Computed values

With r²SCAN with HSE06 band edges, we obtain for BeTe(110) covered by V (remark: this method failed a lab check: a barrier's change between two contacts on one III–V crystal; this method failed a lab check: a barrier's change between two nitrides or other such compounds on Si or Ge) an electron barrier of 1.23 eV and a hole barrier of 1.18 eV.
With r²SCAN with HSE06 band edges, we obtain for Si(001) covered by Ta an electron barrier of 0.366 eV and a hole barrier of 0.753 eV. Experiment gives Ta on Si a Schottky barrier for electrons of 0.59 eV (n-type, approximate typical value, thin silicide layer forms at interface).